First-principles data

r2SCAN on r2SCAN+rVV10 geometries run on HfS2:Re (space group P-3m1) with Re substituting 4.17% of Hf, [Re_Hf] = 6.2×10²⁰ cm⁻³, neutral dopants periodically arranged in the layered bulk, cell fixed to the undoped r2SCAN+rVV10 one, spin-orbit interaction omitted (remark: not checked against measurements) finished: average energy of the majority-spin Re d-derived valence-band level, referenced to the valence band maximum = -0.13 eV, bottom of the majority-spin Re d level in the valence band (above the valence band edge) = -0.26 eV, top of the majority-spin rhenium d level in the valence band, referenced to the valence band top = 0.00 eV, fractional occupation of the majority-channel Re d level in the valence band = 100 %, share on Re of the majority-spin Re d level in the valence band = 42 %